Calculated properties

With HSE06, we obtain for rhombohedral ordered Ba$_{0.5}$Sr$_{0.5}$S$_{0.5}$Te$_{0.5}$ in R3m, No. 160 a calculated direct band gap of 2.894 eV, a hole conductivity effective mass (directional harmonic mean) of 0.482 m0, an isotropic shear modulus μ (Hill approximation) of 23.15 GPa, a Young's modulus (Voigt–Reuss–Hill average) of 57.86 GPa, an elastic constant C$_{11}$ of 65.84 GPa and an elastic constant C$_{12}$ of 22.12 GPa.

Calculations on C6NH6Br3 in P21/m (-2% biaxial strain in the (001) plane) with rev-vdW-DF2 (remark: doubtful) yield an average electron effective mass of 2.26 m0.

With MACE-MPA-0+D3(BJ) (machine-learned potential), we obtain for orthorhombic C$_6$H$_{13}$ClN$_2$ in Cmc2$_1$, No. 36 (P = 3 GPa) (remark: doubtful: it relaxed to a cell whose proportions differ from the given one's by over 8%) a softest optical mode frequency at q = 0 (negative if unstable) of -140.3 cm⁻¹.

Calculations on tetragonal Al$_2$Co in I4/mmm, No. 139 with r²SCAN yield a near-Fermi-level density of states (DOS, window half-width ≈ 0.2 eV) of 0.511 states/eV per atom, a Fermi-surface average of v$_F$ of 3.051 10⁵ m/s, an isotropic shear modulus μ (Hill approximation) of 71.64 GPa, a Young's modulus (Voigt–Reuss–Hill average) of 186.7 GPa and a Poisson's ratio (Hill) of 0.303.

With MGGAC, we obtain for tetragonal GaPtTi$_4$ in I422, No. 97 ((110) biaxial strain, ε = +1.6%) a calculated VBM–CBM gap of 0.0 eV.

With PET-OMat-S (machine-learned potential), we obtain for trigonal TaNb$_5$C$_3$N$_3$ in P3m1, No. 156 (remark: without LO-TO splitting) a highest optical phonon frequency at Γ of 659 cm⁻¹.

Calculations on CuAlSTe in P1 with MS0 (remark: doubtful) yield a hole conductivity effective mass (directional harmonic mean) of 0.635 m0.

With HSEsol, we obtain for triclinic MnGeF$_6$ in P$\bar{1}$, No. 2 a calculated VBM–CBM gap of 5.1 eV.

With r²SCAN+D3(BJ), we obtain for monoclinic ordered ZrI$_{0.5}$Cl$_{0.5}$Br$_2$ in Cm, No. 8 (Cm configuration, 33% heteroatomic pairs) an energy relative to the Amm2 ordering of 2.523 meV/atom.

With PET-MAD-S 1.6 (machine-learned potential), we obtain for trigonal Pb$_4$In$_2$CuAu in P3m1, No. 156 a softest optical mode frequency at q = 0 (negative if unstable) of 34.55 cm⁻¹.

With HSE06, we obtain for Hf3Zr3Ru4Ir2 in P4/mmm a near-Fermi-level density of states (DOS, window half-width ≈ 0.4 eV) of 0.392 states/eV per atom.

With PBEsol, we obtain for SeO2Br2 in P4/mmm a formation energy per atom of -0.1 eV atom⁻¹.

Calculations on cubic TiPbBa$_2$O$_6$ in Fm$\bar{3}$m, No. 225 ((001) biaxial strain, ε = +1%) with vdW-DF-C09 yield a calculated VBM–CBM gap of 1.1 eV.

Calculations on rhombohedral ordered Hg$_{0.5}$Zn$_{0.5}$S$_{0.75}$Te$_{0.25}$ in R3m, No. 160 with PET-MAD-S 1.6 (machine-learned potential) yield a volume of 25 Å^3/atom.

Calculations on ErFeGa5 in P4/mmm with PET-OMat-S (machine-learned potential) yield a B$_0$ of 85 GPa.

With HSE06, we obtain for tetragonal InAu$_5$Co$_4$ in P4/mmm, No. 123 (remark: doubtful: it relaxed to a cell whose proportions differ from the given one's by over 8%) a calculated VBM–CBM gap of 0.0 eV.